| Compound | Space group | Case | Theory | Remark | Result |
|---|---|---|---|---|---|
| Mn-Cu compound MnCu3 | I4/mmm, No. 139 | (1 1 2) surface plane, MnCu3 termination above MnCu3 | r2SCAN | - | perpendicular relaxation of the outermost copper atoms away from the slab's central plane -0.06 angstrom; perpendicular relaxation of the outermost manganese atoms away from the slab's central plane 0.09 angstrom |
| Al2Ca2MgO12Si3(0 0 1) | P-1, No. 2 | O termination above O and O, from the bulk band edges | r2SCAN | - | ionization potential 6.85 eV |
| α-bismuth selenide | - | paired Bi-on-Se and Se-on-Bi antisites, charge: 0 | r²SCAN+rVV10 | - | energy cost of swapping two nearby atoms 2.26 eV |
| Ca2Al2O5 | Fmmm | Ca vacancy | r²SCAN with HSE06 band edges | further charges may be stable | spectral width of the emission at T = 300 K (e⁻ capture, initial q = -1) 0.70 eV |